Simulation summary

Q: What does r2SCAN, with independent particles give for MgGeSi (Cmcm)?
A: The film's extinction coefficient k at 365 nm is 3.75 and the film's refractive index n at 365 nm is 1.88.

Q: What does r2SCAN+U with the gap of HSE06, with independent particles give for Ti2VO4 (C2/m)?
A: The film's extinction coefficient k at 365 nm is 0.49 and the film's refractive index n at 365 nm is 1.95.

Q: What does r2SCAN, with independent particles give for Pr4InTe3 (#221)?
A: The film's extinction coefficient k at 365 nm is 1.42 and the film's refractive index n at 365 nm is 2.59.

Q: What does r2SCAN, with independent particles give for ThSc2Mg (#123)?
A: The film's extinction coefficient k at 365 nm is 2.78 and the film's refractive index n at 365 nm is 1.38.